First-principles data

LiSc(IO3)4 in P-1, No. 2 by r2SCAN+rVV10 => d_NN(I–O) 1.80 Å, d_NN(Li–O) 2.09 Å, d_NN(Sc–O) 2.09 Å
Sm2Ru3Ge5 in Ibam by r2SCAN => d_NN(Ru–Ge) 2.43 Å, d_NN(Sm–Ge) 2.99 Å
Pd2Pt6Ga in P42/mnm, No. 136 by r2SCAN => d_NN(Pd–Ga) 2.72 Å, d_NN(Pd–Pt) 2.72 Å, nearest-neighbour spacing d(Pt–Pt) 2.74 Å
CrAmOS2 in C2/m, No. 12 by r2SCAN => d_NN(Cr–O) 1.96 Å, d_NN(Am–O) 2.30 Å, d_NN(Cr–S) 2.42 Å